r²SCAN gives an O atom (bonded to 1 In, 2 Ga and 1 Zn; 2.44 Å from the defect) at an O vacancy holding one H (charge -1; as H on metal; the missing O was bonded to 1 In, 2 Ga and 1 Zn; nearest metals Ga at 1.7 Å, Zn at 2.1 Å, In at 2.3 Å, Ga at 2.6 Å and Ga at 3.4 Å) in amorphous indium gallium zinc oxide with an atomic ratio of In:Ga:Zn = 1:4:1 (remark: such values missed their lab check; a learned potential made the glass; metals trap two of the electrons, and in HSE06 such forms are almost never as stable as charge +1; includes a lasting rearrangement of the glass; the sign means little, as η is near 1) a ¹⁷O QCC (C_Q) of 1.74 MHz and an asymmetry parameter of the nuclear quadrupole interaction of 0.91. HSE06 on r²SCAN geometries predicts that an O atom (bonded to 2 In and 1 Zn; 3.96 Å from the defect) at an O vacancy holding one H (charge -1; as H on metal; the missing O was bonded to 2 In, 1 Ga and 1 Zn; nearest metals In at 1.7 Å, Ga at 2.0 Å, In at 2.4 Å, Zn at 2.7 Å and Zn at 3.4 Å) in a-InGaZnO₄ at a low density of 4.75 g/cm³ (remark: such values missed their lab check; a learned potential made the glass; it may ionize in a larger cell; metals trap two of the electrons, and in HSE06 such forms are almost never as stable as charge +1) has a ¹⁷O QCC (C_Q) of 5.06 MHz. r²SCAN predicts that an O atom (bonded to 2 In and 2 Ga at 1.94 to 2.23 Å) in amorphous ternary oxide containing indium and gallium in a mole ratio of 2 to 1 (quenched, defect-free, sample ID 5) (remark: such values missed their lab check; a learned potential made the glass) has a ¹⁷O QCC (C_Q) of -2.62 MHz and an asymmetry parameter of the nuclear quadrupole interaction of 0.75. HSE06 on r²SCAN geometries predicts that an O atom (bonded to 4 In; 3.24 Å from the defect) at an O vacancy holding one H (charge -1; as H on metal; the missing O was bonded to 4 In; nearest metals In at 1.9 Å, In at 2.2 Å, In at 2.4 Å, In at 2.4 Å and In at 3.4 Å) in non-crystalline In₂O₃ (remark: such values missed their lab check; a learned potential made the glass; it may ionize in a larger cell; metals trap two of the electrons, and in HSE06 such forms are almost never as stable as charge +1; includes a lasting rearrangement of the glass) has a ¹⁷O QCC (C_Q) of 1.97 MHz. HSE06 on r²SCAN geometries predicts that an O atom (of a hydroxyl; neighbours Zn at 1.97 Å (which has 5 O), Zn at 2.16 Å (4 O), In at 2.22 Å (6 O); H at 0.984 Å; 0.98 Å from the defect) at interstitial H (charge +1; as a hydroxyl; nearest metals Zn at 2.4 Å, In at 2.5 Å, Zn at 2.5 Å, Ga at 2.6 Å and Zn at 2.7 Å) in amorphous indium gallium zinc oxide with an atomic ratio of In:Ga:Zn = 3:2:1 (remark: such values missed their lab check; a learned potential made the glass) has a ¹⁷O QCC (C_Q) of -4.92 MHz and an asymmetry parameter of the nuclear quadrupole interaction of 0.79. LAK on r²SCAN geometries gives an O atom (bonded to 1 Ga and 3 Zn; 2.79 Å from the defect) at an O vacancy holding one H (charge -1; as H on metal; the missing O was bonded to 1 In, 1 Ga and 2 Zn; nearest metals Zn at 1.9 Å, Zn at 2.0 Å, Ga at 2.0 Å, In at 2.2 Å and Zn at 2.8 Å) in amorphous indium gallium zinc oxide with an atomic ratio of In:Ga:Zn = 1:3:6 (remark: such values missed their lab check; a learned potential made the glass; it may ionize in a larger cell; metals trap two of the electrons, and in HSE06 such forms are almost never as stable as charge +1) a ¹⁷O QCC (C_Q) of 3.09 MHz. LAK on r²SCAN geometries predicts that an O atom (bonded to 2 In and 1 Ga; 3.70 Å from the defect) at an O vacancy with one H 2.5 Å away (charge -1; as H on metal; the missing O was bonded to 2 Ga and 1 Zn; the metals nearest to the vacant site are Ga at 1.4 Å, Zn at 1.6 Å, Ga at 2.9 Å, Ga at 3.4 Å and Zn at 3.4 Å) in amorphous indium gallium zinc oxide with an atomic ratio of In:Ga:Zn = 2:3:1 (remark: such values missed their lab check; a learned potential made the glass; metals trap two of the electrons, and in HSE06 such forms are almost never as stable as charge +1) has a ¹⁷O QCC (C_Q) of 4.78 MHz. HSE06 on r²SCAN geometries gives an O atom (neighbours Ga at 1.90 Å (which has 4 O), Ga at 1.94 Å (4 O), Ga at 1.98 Å (5 O); 1.47 Å from the defect) at an O vacancy (charge +2; the missing O was bonded to 4 Ga; nearest metals Ga at 2.1 Å, Ga at 2.1 Å, Ga at 2.3 Å, Ga at 2.4 Å and Ga at 3.1 Å) in non-crystalline Ga₂O₃ (remark: such values missed their lab check; a learned potential made the glass) a ¹⁷O QCC (C_Q) of 5.86 MHz and an asymmetry parameter of the nuclear quadrupole interaction of 0.58. r²SCAN predicts that an O atom (bonded to 2 In and 1 Ga; 3.14 Å from the defect) at an O vacancy (charge 0; the missing O was bonded to 1 In, 1 Ga and 1 Zn; nearest metals Ga at 1.7 Å, Zn at 1.9 Å, In at 2.4 Å, Zn at 3.0 Å and Zn at 3.5 Å) in amorphous indium gallium zinc oxide with an atomic ratio of In:Ga:Zn = 4:2:3 (remark: such values missed their lab check; a learned potential made the glass) has a ¹⁷O QCC (C_Q) of 4.30 MHz and an asymmetry parameter of the nuclear quadrupole interaction of 0.09. HSE06 on r²SCAN geometries gives an O atom (bonded to 2 In, 1 Ga and 1 Zn; 3.95 Å from the defect) at interstitial H (charge +1; as a hydroxyl; nearest metals In at 2.6 Å, In at 2.7 Å, In at 2.7 Å, In at 3.0 Å and In at 3.1 Å) in amorphous indium gallium zinc oxide with an atomic ratio of In:Ga:Zn = 4:1:1 (remark: such values missed their lab check; a learned potential made the glass) a ¹⁷O QCC (C_Q) of 4.14 MHz. r²SCAN predicts that an O atom (bonded to 3 Ga; 3.67 Å from the defect) at interstitial H (charge -1; as H on metal; nearest metals Ga at 1.6 Å, Zn at 1.8 Å, Ga at 3.0 Å, Ga at 3.1 Å and Ga at 3.2 Å) in amorphous ternary oxide containing gallium and zinc in a mole ratio of 2 to 1 (remark: such values missed their lab check; a learned potential made the glass; usually not the lowest form at this charge; includes a lasting rearrangement of the glass) has a ¹⁷O QCC (C_Q) of 6.22 MHz and an asymmetry parameter of the nuclear quadrupole interaction of 0.30. HSE06 on r²SCAN geometries predicts that an O atom (bonded to 3 In; 3.91 Å from the defect) at an O vacancy holding one H (charge +1; as H on metal; the missing O was bonded to 3 In; nearest metals In at 2.1 Å, In at 2.3 Å, In at 2.4 Å, Zn at 3.1 Å and In at 3.8 Å) in amorphous ternary oxide containing indium and zinc in a mole ratio of 5 to 1 (remark: such values missed their lab check; a learned potential made the glass) has a ¹⁷O QCC (C_Q) of 3.64 MHz. LAK on r²SCAN geometries predicts that an O atom (bonded to 2 In and 2 Ga; to 1 In and 2 Ga without the defect; 2.23 Å from the defect) at an O vacancy (charge +2; the missing O was bonded to 3 Ga; nearest metals Ga at 2.0 Å, Ga at 2.1 Å, Ga at 2.2 Å, In at 3.2 Å and Ga at 3.7 Å) in amorphous ternary oxide containing indium and gallium in a mole ratio of 1 to 2 (remark: such values missed their lab check; a learned potential made the glass; includes a lasting rearrangement of the glass) has a ¹⁷O QCC (C_Q) of -3.65 MHz. r²SCAN gives an O atom (bonded to 2 In and 2 Zn at 2.01 to 2.28 Å) in amorphous ternary oxide containing indium and zinc in a mole ratio of 1 to 1 (quenched, defect-free, sample ID 6) (remark: such values missed their lab check; a learned potential made the glass) a ¹⁷O QCC (C_Q) of 1.62 MHz and an asymmetry parameter of the nuclear quadrupole interaction of 0.67. r²SCAN gives an O atom (bonded to 2 In and 1 Zn at 1.89 to 2.21 Å) in amorphous ternary oxide containing indium and zinc in a mole ratio of 2 to 1 (quenched, defect-free, sample ID 6) (remark: such values missed their lab check; a learned potential made the glass) a ¹⁷O QCC (C_Q) of 4.50 MHz and an asymmetry parameter of the nuclear quadrupole interaction of 0.45. HSE06 on r²SCAN geometries predicts that an O atom (bonded to 2 In, 1 Ga and 1 Zn; 3.53 Å from the defect) at interstitial H (charge -1; as a hydroxyl; nearest metals Zn at 2.6 Å, Zn at 2.7 Å, In at 2.7 Å, Ga at 3.0 Å and Zn at 3.2 Å) in amorphous indium gallium zinc oxide with an atomic ratio of In:Ga:Zn = 2:1:2 (remark: such values missed their lab check; a learned potential made the glass; it may ionize in a larger cell; metals trap two of the electrons, and in HSE06 such forms are almost never as stable as charge +1; includes a lasting rearrangement of the glass) has a ¹⁷O QCC (C_Q) of -3.07 MHz. r²SCAN predicts that an O atom (bonded to 1 In and 3 Zn; 3.91 Å from the defect) at interstitial H (charge +1; as a hydroxyl; nearest metals Zn at 2.4 Å, Zn at 2.6 Å, Zn at 2.6 Å, Zn at 2.8 Å and Zn at 2.9 Å) in amorphous ternary oxide containing indium and zinc in a mole ratio of 1 to 5 (remark: such values missed their lab check; a learned potential made the glass; includes a lasting rearrangement of the glass) has a ¹⁷O QCC (C_Q) of -2.15 MHz and an asymmetry parameter of the nuclear quadrupole interaction of 0.05. r²SCAN gives an O atom (bonded to 1 In and 3 Zn at 1.93 to 2.23 Å) in amorphous In-Zn oxide (In:Zn = 1:2) (defect-free, quenched sample 4) (remark: such values missed their lab check; a learned potential made the glass) a ¹⁷O QCC (C_Q) of 2.60 MHz and an asymmetry parameter of the nuclear quadrupole interaction of 0.20. r²SCAN gives an O atom (bonded to 2 In and 2 Zn at 2.04 to 2.20 Å) in amorphous indium gallium zinc oxide with an atomic ratio of In:Ga:Zn = 2:1:3 (quenched, defect-free, sample ID 5) (remark: such values missed their lab check; a learned potential made the glass) a ¹⁷O QCC (C_Q) of -2.84 MHz and an asymmetry parameter of the nuclear quadrupole interaction of 0.64. r²SCAN predicts that an O atom (bonded to 1 In, 1 Ga and 1 Zn; 2.63 Å from the defect) at an O vacancy holding one H (charge -1; as H on metal; the missing O was bonded to 1 In, 1 Ga and 1 Zn; nearest metals In at 1.6 Å, Zn at 1.9 Å, Ga at 2.1 Å, Ga at 3.1 Å and Ga at 3.3 Å) in amorphous indium gallium zinc oxide with an atomic ratio of In:Ga:Zn = 1:2:1 (remark: such values missed their lab check; a learned potential made the glass; it may ionize in a larger cell; metals trap two of the electrons, and in HSE06 such forms are almost never as stable as charge +1; includes a lasting rearrangement of the glass) has a ¹⁷O QCC (C_Q) of 5.15 MHz and an asymmetry parameter of the nuclear quadrupole interaction of 0.65. LAK on r²SCAN geometries predicts that an O atom (bonded to 1 In and 2 Ga; to 2 In and 1 Ga without the defect; 2.33 Å from the defect) at interstitial H (charge -1; as a hydroxyl; nearest metals Ga at 2.2 Å, In at 2.6 Å, Ga at 2.8 Å, Ga at 2.8 Å and Ga at 3.1 Å) in amorphous In-Ga oxide (In:Ga = 1:5) (remark: such values missed their lab check; a learned potential made the glass; metals trap two of the electrons, and in HSE06 such forms are almost never as stable as charge +1; includes a lasting rearrangement of the glass) has a ¹⁷O QCC (C_Q) of 3.72 MHz. LAK on r²SCAN geometries predicts that an O atom (neighbours Ga at 1.82 Å (which has 4 O), Zn at 1.93 Å (4 O), Zn at 1.95 Å (4 O); 3.23 Å from the defect) at an O vacancy holding one H (charge -1; as H on metal; the missing O was bonded to 1 Ga and 2 Zn; nearest metals Zn at 1.4 Å, Ga at 1.6 Å, Zn at 2.3 Å, Zn at 3.2 Å and Zn at 3.3 Å) in amorphous ternary oxide containing gallium and zinc in a mole ratio of 1 to 2 (remark: such values missed their lab check; a learned potential made the glass; metals trap two of the electrons, and in HSE06 such forms are almost never as stable as charge +1) has a ¹⁷O QCC (C_Q) of 5.21 MHz and an asymmetry parameter of the nuclear quadrupole interaction of 0.84. HSE06 on r²SCAN geometries gives an O atom (of a hydroxyl; neighbours In at 2.08 Å (which has 5 O), In at 2.24 Å (6 O); H at 0.990 Å; 0.99 Å from the defect) at interstitial H (charge -1; as a hydroxyl; nearest metals In at 2.6 Å, In at 2.6 Å, In at 3.0 Å, In at 3.0 Å and Ga at 3.2 Å) in amorphous ternary oxide containing indium and gallium in a mole ratio of 3 to 1 (remark: such values missed their lab check; a learned potential made the glass; it may ionize in a larger cell; metals trap two of the electrons, and in HSE06 such forms are almost never as stable as charge +1; includes a lasting rearrangement of the glass) a ¹⁷O QCC (C_Q) of 6.67 MHz and an asymmetry parameter of the nuclear quadrupole interaction of 0.43. r²SCAN gives an O atom (bonded to 1 In and 2 Zn; 2.94 Å from the defect) at an O vacancy holding one H (charge -1; as H on metal; the missing O was bonded to 1 Ga and 2 Zn; nearest metals Ga at 1.6 Å, Zn at 1.7 Å, Zn at 2.3 Å, Zn at 3.1 Å and Zn at 3.2 Å) in amorphous In-Ga-Zn oxide (In:Ga:Zn = 1:1:4) (remark: such values missed their lab check; a learned potential made the glass; metals trap two of the electrons, and in HSE06 such forms are almost never as stable as charge +1) a ¹⁷O QCC (C_Q) of 4.58 MHz and an asymmetry parameter of the nuclear quadrupole interaction of 0.03.